Calculated properties

## SrRh (space group Pnma)
r²SCAN results
mass density: 5.77 g/cc
cohesive energy (E_coh): 3.86 eV atom⁻¹
DOS at the Fermi level: 0.51 per eV per atom

## Zr2Ta3Os3Ir2 (space group Immm)
GGA-PBE results
mass density: 16.15 g/cc
formation energy ΔEcp relative to the most competing phases: -16 meV atom⁻¹
cohesive energy (E_coh): 8.21 eV atom⁻¹
DOS at the Fermi level: 0.43 per eV per atom

## TbNi2Sb2 (space group I4/mmm)
r²SCAN results
mass density: 8.89 g/cc
formation energy ΔEcp relative to the most competing phases: 148 meV atom⁻¹
DOS at the Fermi level: 0.34 per eV per atom

## Si2OBr6 (space group P4_2nm)
r²SCAN results
mass density: 2.82 g/cc
formation energy ΔEcp relative to the most competing phases: 26 meV atom⁻¹
cohesive energy (E_coh): 3.48 eV atom⁻¹

## Sc2Ni (space group Fddd), NSP calculation
GGA-PBE results
mass density: 4.32 g/cc
cohesive energy (E_coh): 4.66 eV atom⁻¹
DOS at the Fermi level: 1.18 per eV per atom

## Ta2Ni (space group I4/mmm), NSP calculation
GGA-PBE results
mass density: 14.78 g/cc
cohesive energy (E_coh): 7.12 eV atom⁻¹
DOS at the Fermi level: 1.08 per eV per atom

## TlCu2Te2 (space group I4/mmm)
r²SCAN results
mass density: 7.79 g/cc
formation energy ΔEcp relative to the most competing phases: -36 meV atom⁻¹
cohesive energy (E_coh): 3.08 eV atom⁻¹
DOS at the Fermi level: 0.33 per eV per atom

## SrCo2P2N (space group I4/mmm)
r²SCAN results
mass density: 5.83 g/cc
formation energy ΔEcp relative to the most competing phases: 39 meV atom⁻¹
cohesive energy (E_coh): 4.63 eV atom⁻¹
DOS at the Fermi level: 0.33 per eV per atom